Simulation summary

r²SCAN ΔSCF on r²SCAN+rVV10 geometries run on OH-terminated α-cristobalite SiO2(101) bearing 4.9 single Si–OH groups per square nanometer, C atom (in C6H6N; bonded to H and 2 C; one of 5 alike) of the adsorbed product of the step OH* + aniline → NHPh* + H2O, coverage 0.61 per nm² (remark: not checked against measurements; the product may have lower forms) finished: core-level C 1s binding-energy shift (relative to C bonded to H and 2 C in gaseous aniline, 1.39 and 1.40 Å from its heavy neighbours) = 0.04 eV, initial-state part of the C 1s shift (relative to C bonded to H and 2 C in gaseous aniline, 1.39 and 1.40 Å from its heavy neighbours) = 0.80 eV, final-state (screening) part of the C 1s shift (relative to C bonded to H and 2 C in gaseous aniline, 1.39 and 1.40 Å from its heavy neighbours) = -0.76 eV
binary-encounter-Bethe (BEB) theory on Hartree-Fock orbitals with an ωB97M-V threshold run on gaseous Nb(OMe)3, name: trimethoxoniobium (remark: not checked against measurements; Hartree-Fock's electronic state may differ from DFT's) finished: electron-impact ionisation rate coefficient for Maxwellian electrons at kT = 2 eV = 2e-15 m³/s, electron-impact ionisation rate coefficient for Maxwellian electrons at kT = 3 eV = 8.2e-15 m³/s, electron-impact ionisation rate coefficient for Maxwellian electrons at kT = 5 eV = 3.3e-14 m³/s, electron-impact ionisation rate coefficient for Maxwellian electrons at kT = 10 eV = 1.4e-13 m³/s
r²SCAN+rVV10 run on fluorinated bixbyite In2O3(111), F areal density 3.4 × 10¹⁴ cm⁻², ligand transfer F* + SiCl4 → Cl* + SiFCl3, which hands Cl to a top In atom (originally bonded to 3 O and 3 F), 1.78 nm² cell finished: r(Cl-In) at the TS, bond formed = 3.89 Å, r(Si-F) at the TS, bond formed = 1.76 Å, r(Si-Cl) at the TS, bond broken = 2.26 Å, r(F-In) at the TS, bond broken = 2.37 Å, lower limit of the imaginary vibrational frequency at the transition state = 34 cm⁻¹
r²SCAN-D4//PBE0-D3(BJ) run on gaseous IrHF2 finished: spin-state splitting E_BS-singlet − E_triplet = 28.5 kJ/mol
r²SCAN ΔSCF on r²SCAN+rVV10 geometries run on bare W(110), C atom (bonded to 2 C and S, and to W of the surface) of intact adsorbed PhSH, coverage 0.88 per nm² (remark: not checked against measurements; at best metastable, as a reacted form is lower) finished: core-level C 1s binding-energy shift (relative to C bonded to 2 C and S in gaseous PhSH, after adding the adsorbate-free surface's work function) = -1.54 eV, initial-state part of the C 1s shift (relative to C bonded to 2 C and S in gaseous PhSH, after adding the adsorbate-free surface's work function) = 1.38 eV, final-state (screening) part of the C 1s shift (relative to C bonded to 2 C and S in gaseous PhSH, after adding the adsorbate-free surface's work function) = -2.92 eV
rev-vdW-DF2 run on Si-terminated Mo3Si(110) slab with one S atom substituted for Si in its uppermost atomic plane finished: vertical position of S above the clean surface's outermost atoms = -0.03 Å, Δr(S) relative to the lattice site = 0.10 Å, nearest-neighbor S–Mo distance = 2.46 Å, atoms-in-molecules (AIM) charge of sulfur = -0.91 e, maximum relaxation distance of any host atom = 0.16 Å
RPBE on rescaled r²SCAN geometries run on Rh (rhodium) (Fm-3m), H interstitial, under 1 bar of H2, if no compound forms finished: log₁₀ solubility of H (H/host atomic ratio) at 100 °C = -7.3, log₁₀ solubility of H (H/host atomic ratio) at 400 °C = -5.4, log₁₀ solubility of H (H/host atomic ratio) at 800 °C = -4.5
r²SCAN+rVV10//rev-vdW-DF2 run on the reaction CH4* → CH3* + H* on Mo(321) precovered with 5.4 C per nm², 1.11 nm² cell (remark: not checked against measurements; the surface itself rearranges; the layer rearranges into a lower form than its reference; the layer has a lower arrangement that the search missed) finished: reaction energy with each species adsorbed separately = -1.43 eV
PBE0-D3(BJ)//ωB97X-D3(BJ) run on removal of one fluorine atom from an isolated GaF(OH)2 molecule to leave Ga(OH)2 (remark: not checked against measurements) finished: BDE at 0 K = 5.17 eV
ωB97M-V/C-PCM//B3LYP-D4 run on aqueous cleavage of the Si-N bond of Si(NH2)2F-NHSiH3 (a cluster model of silicon nitride) by H2O2 (keeping its O-O bond), 3 further explicit waters, etchant at 1 mol/L, associative path (remark: this method missed its lab check) finished: Gibbs energy of the fifth transition state relative to the separated reactants (Si-O forms, 25 °C) = 37.6 kJ/mol, free-energy difference at 25 °C (fifth intermediate, an adduct, minus separated reactants) = -29.2 kJ/mol, Gibbs energy at 25 °C of the sixth reaction intermediate (adduct) minus that of the separated reactants = 4.9 kJ/mol, Gibbs energy of the seventh transition state relative to the separated reactants (H transfer, 25 °C) = 12.4 kJ/mol, Gibbs free energy of intermediate 7 (adduct) relative to the separated reactants at 25 °C = 1.0 kJ/mol, Gibbs energy of the eighth transition state relative to the separated reactants (Si-N breaks, 25 °C) = 11.2 kJ/mol
HISS run on an O vacancy in amorphous In-Ga-Zn oxide (In:Ga:Zn = 4:1:1), 174-atom sample no. 7 (remark: a learned potential made the glass; not checked against measurements) finished: macroscopic migration barrier, highest saddle on the easiest long-range path minus deepest-site energy, q = +2 = 1.69 eV
ωB97M-V//r²SCAN+rVV10 run on otherwise H-covered Si(001)-2×1, strained by +1.5% in its plane, reaction Cl* + H* → HCl(g) (recombinative desorption; both atoms leave one Si atom) with both atoms from the first of two neighbouring top atoms that aren't dimerised (SiH-Cl and SiH-H), 2.44 nm² cell (remark: r2SCAN+rVV10 missed its lab check on barriers) finished: activation energy E_a = 2.98 eV, reverse reaction barrier relative to the adsorbed product state = 0.57 eV
r2SCAN meta-GGA run on amorphous InGaZnO_x (In/Ga/Zn molar ratio 2/1/2), In atom (bonded to 6 O; to 5 O without the defect; 2.50 Å from the defect) at interstitial H (charge -1; as a hydroxyl; nearest metals Zn at 2.3 Å, In at 2.5 Å, Zn at 2.5 Å, In at 2.6 Å and Ga at 2.7 Å) (remark: such values missed their lab check, which had only other elements; a learned potential made the glass; it may ionize in a larger cell; metals trap two of the electrons, and in HSE06 such forms are almost never as stable as charge +1; includes a lasting rearrangement of the glass; the sign means little, as η is near 1) finished: indium-115 quadrupolar coupling C_Q = 152 MHz, η (EFG) = 0.96
rev-vdW-DF2 run on adsorbed Co(CH3N(CH2)CH2CH2N(CH3)CH3)Cl2 on the mixed Co–Si-terminated (100) facet of CoSi finished: net adsorbate charge (Bader partitioning of the electron density) = -1.34 e, work function change upon adsorption at one adsorbate per 1.56 nm² = -0.69 eV, highest unscaled harmonic adsorbate frequency ω_max = 3074 cm⁻¹
rev-vdW-DF2 run on IrO(acac) adsorbed on Ir(111), acac: acetylacetonate finished: net adsorbate charge (Bader partitioning of the electron density) = -0.38 e, work function change upon adsorption at one adsorbate per 1.03 nm² = -1.60 eV, highest unscaled harmonic adsorbate frequency ω_max = 3117 cm⁻¹
ωB97M-V//ωB97X-D3(BJ) run on gas-phase dissociation Ta(NtBu)(NEt2)3⁺ → Ta(NEt2)3 + NtBu⁺ (rearranged) (remark: not checked against measurements) finished: fragmentation energy at 0 K = 5.32 eV
rev-vdW-DF2//r²SCAN+rVV10 run on hydroxylated monoclinic HfO2(-111) with 2.3 terminal OH, 2.3 bridging OH and 2.3 H2O per nm², etch step *Hf + *OH + HCl(g) → *Hf-Cl + H2O(g) (HCl turning OH into H2O), 1.31 nm² cell (remark: not checked against measurements) finished: ΔE (separated reactants → separated products) = -0.37 eV, energy change from the separated reactants to the products as adsorbed, desorption not included = -1.37 eV, desorption energy of the gaseous reaction product = 1.00 eV
RPBE//rev-vdW-DF2 run on reaction Ru(cymene)(chd)* → Ru(cyclo[C(C(CH3)2)CHCHC(CH3)CHCH])(chd)* + H* on Ru(0001) precovered with 5.7 NH per nm², 1.59 nm² cell, chd: 1,3-cyclohexadiene, cymene: p-cymene (remark: the barrier may be too high, as the path starts above the reactants' lowest state; the reactant is unbound in this method, so this means little) finished: forward activation barrier from the adsorbed reactant = 2.47 eV
HSE06 on r²SCAN+rVV10 geometries run on Pca2₁ HfO2 with 3.12% Sr on cation sites, compensated by vacancies on 1.56% of O sites, (001) film at -2% biaxial strain, one quasi-random Hf31SrO63 cell, uniform polarization reversal through the tetragonal structure (remark: the tetragonal structure is distorted) finished: calculated E_g (at the transition state) = 5.8 eV
r²SCAN+rVV10 run on 2-atom Pd nucleus on a Cu(100) substrate, lowest form found, unreacted with the surface (remark: this method missed its lab check) finished: energy gain per atom on clustering of isolated adatoms (positive if clustering is favorable) = 0.12 eV, E_(N−1) + E_1 − E_N (adsorbed clusters and isolated adatom) = 0.25 eV, energy released per atom on forming the adsorbed cluster from free gas-phase atoms (positive if exothermic) = 4.11 eV
HSE06 hybrid DFT run on MgAl2O4 spinel (Fd-3m), Be on Al's site (remark: a lower state may be missing; a further charge may be stable; not checked against measurements) finished: q_max (stable charge states) = 1 e, lower end of the stable charge-state range = -1 e
r²SCAN + Boltzmann transport with electron-phonon scattering run on LuGa3 (Pm-3m) (remark: this method missed its lab check) finished: electron-phonon resistivity ρ_e-ph at T = 295 K = 12.6 μΩ-cm, electron mean free path λ at 295 K, from the ρλ product and the phonon-limited resistivity = 7.24 nm
PBE0-D3(BJ)//ωB97X-D3(BJ) run on dissociative electron attachment to gas-phase RuOCl4 yielding RuCl4⁻ + O (remark: not checked against measurements) finished: thermochemical threshold at 0 K = -1.04 eV
r2SCAN meta-GGA run on an O vacancy in amorphous InGaZnO4 (cooled at 270 K/ps), 168-atom sample no. 4 (remark: a learned potential made the glass; not checked against measurements; the RPA puts such levels lower in energy) finished: energy of the conduction band minimum relative to the (+2/0) transition level, between each charge state's most favourable site = -0.59 eV